YNi2Pd4 (space group Cmmm) by DFT-PBEsol → crystallographic density Dx 10.23 g cm⁻³, signed distance to the hull of all other phases (positive above) 48 meV per atom, electronic density of states at the Fermi level N(EF) 0.72 per eV per atom
Y2ZrGeSe6 (space group Cm) by r2SCAN+rVV10 → crystallographic density Dx 5.09 g cm⁻³, signed distance to the hull of all other phases (positive above) 61 meV per atom, cohesive energy Ec 5.05 eV per atom, electronic density of states at the Fermi level N(EF) 0.07 per eV per atom
NbSbO5 (space group P21/c), no spin by r2SCAN+rVV10 → crystallographic density Dx 6.02 g cm⁻³, cohesive energy Ec 5.61 eV per atom
La2NiInO6 (space group P-1) by r2SCAN+U → crystallographic density Dx 7.09 g cm⁻³, signed distance to the hull of all other phases (positive above) 34 meV per atom
V3AlBi (space group I4/mmm) by r2SCAN+rVV10 → crystallographic density Dx 7.32 g cm⁻³, signed distance to the hull of all other phases (positive above) 80 meV per atom, cohesive energy Ec 4.35 eV per atom, electronic density of states at the Fermi level N(EF) 0.51 per eV per atom
Si2B11P (space group Cm) by DFT-r2SCAN → crystallographic density Dx 2.54 g cm⁻³, signed distance to the hull of all other phases (positive above) 5 meV per atom
Na2Rh2Ga2B (space group I4/mmm) by DFT-r2SCAN → crystallographic density Dx 5.26 g cm⁻³, signed distance to the hull of all other phases (positive above) 117 meV per atom, cohesive energy Ec 3.86 eV per atom, electronic density of states at the Fermi level N(EF) 0.28 per eV per atom
Ni11Sb (space group P4/nmm) by DFT-r2SCAN → crystallographic density Dx 8.76 g cm⁻³, signed distance to the hull of all other phases (positive above) 47 meV per atom, cohesive energy Ec 4.47 eV per atom, electronic density of states at the Fermi level N(EF) 1.13 per eV per atom
Zn3MoO5 (space group P3) by DFT-r2SCAN → crystallographic density Dx 5.82 g cm⁻³, signed distance to the hull of all other phases (positive above) 45 meV per atom, cohesive energy Ec 4.46 eV per atom
MgGa2GeO6 (space group C2/c) by DFT-r2SCAN → crystallographic density Dx 5.30 g cm⁻³, signed distance to the hull of all other phases (positive above) 24 meV per atom, cohesive energy Ec 5.03 eV per atom
InNbF8 (space group P21) by r2SCAN+rVV10 → crystallographic density Dx 3.67 g cm⁻³, signed distance to the hull of all other phases (positive above) 25 meV per atom, cohesive energy Ec 4.78 eV per atom
Zr2SnSe6 (space group P-31m) by r2SCAN+rVV10 → crystallographic density Dx 5.46 g cm⁻³, signed distance to the hull of all other phases (positive above) 60 meV per atom, cohesive energy Ec 4.65 eV per atom
LaMgGaTe4 (space group Pnma) by r2SCAN+rVV10 → crystallographic density Dx 5.11 g cm⁻³, signed distance to the hull of all other phases (positive above) 82 meV per atom, cohesive energy Ec 3.76 eV per atom
MgB2O4 (space group C2/c) by DFT-r2SCAN → crystallographic density Dx 3.34 g cm⁻³, signed distance to the hull of all other phases (positive above) 41 meV per atom, cohesive energy Ec 6.33 eV per atom
V2CrH6 (space group Immm), no spin by DFT-r2SCAN → crystallographic density Dx 4.97 g cm⁻³, cohesive energy Ec 3.09 eV per atom, electronic density of states at the Fermi level N(EF) 0.565 per eV per atom
NbMn4P5 (space group Pmn21), no spin by DFT-r2SCAN → crystallographic density Dx 6.32 g cm⁻³, cohesive energy Ec 4.11 eV per atom, electronic density of states at the Fermi level N(EF) 0.892 per eV per atom
Fe3GaO6 (space group R-3m) by r2SCAN+U → crystallographic density Dx 5.21 g cm⁻³, signed distance to the hull of all other phases (positive above) 122 meV per atom
In2NbO5 (space group Pbcn) by DFT-r2SCAN → crystallographic density Dx 6.19 g cm⁻³, signed distance to the hull of all other phases (positive above) 68 meV per atom, cohesive energy Ec 5.38 eV per atom
Pt2CuGa (space group P4/mmm) by DFT-r2SCAN → crystallographic density Dx 15.56 g cm⁻³, signed distance to the hull of all other phases (positive above) 6 meV per atom, cohesive energy Ec 5.04 eV per atom, electronic density of states at the Fermi level N(EF) 0.19 per eV per atom
Na2NiIn2O5 (space group R3m) by r2SCAN+U → crystallographic density Dx 5.83 g cm⁻³, signed distance to the hull of all other phases (positive above) 63 meV per atom
TiW2O6 (space group Fdd2) by r2SCAN+U → crystallographic density Dx 7.49 g cm⁻³, signed distance to the hull of all other phases (positive above) 137 meV per atom
Ag3GaSiO5 (space group P-4) by DFT-r2SCAN → crystallographic density Dx 6.21 g cm⁻³, signed distance to the hull of all other phases (positive above) 63 meV per atom, cohesive energy Ec 4.49 eV per atom
NiCu4P2 (space group Cmcm) by r2SCAN+rVV10 → crystallographic density Dx 7.02 g cm⁻³, signed distance to the hull of all other phases (positive above) 19 meV per atom, cohesive energy Ec 4.25 eV per atom, electronic density of states at the Fermi level N(EF) 0.40 per eV per atom
Au2Hf2O5 (space group C2/m) by DFT-r2SCAN → crystallographic density Dx 10.90 g cm⁻³, signed distance to the hull of all other phases (positive above) 75 meV per atom, cohesive energy Ec 6.24 eV per atom, electronic density of states at the Fermi level N(EF) 0.07 per eV per atom